Compound & System & Method & Remark & ΔE of reaction with adsorbates at infinite separation [eV] \\
\hline
CFO* → CO* + F* on Mo(110) & - & optB88-vdW//rev-vdW-DF2 & not checked against measurements & -1.39 \\
reaction Ru(dmpd)* → Ru* + dmpd* on Ru(10-11) & dmpd: 2,4-dimethylpentadienyl & optB88-vdW//rev-vdW-DF2 & this method puts whole depositions too far uphill & 0.02 \\